We ran r²SCAN on a Ga atom (bonded to 4 O and 1 H; to 4 O without the defect; 1.78 Å from the defect) at interstitial H (charge -1; as H on metal; nearest metals Zn at 1.7 Å, Ga at 1.8 Å, Ga at 3.0 Å, Zn at 3.3 Å and Ga at 3.3 Å) in InGaZnO4 (amorphous, quench rate = 3 K/ps) (remark: such values missed their lab check; a learned potential made the glass; usually not the lowest form at this charge; includes a lasting rearrangement of the glass; the sign means little, as η is near 1) and found that its nuclear quadrupole coupling constant C_Q of ⁷¹Ga is -13.2 MHz and its quadrupolar asymmetry parameter ηQ is 0.94.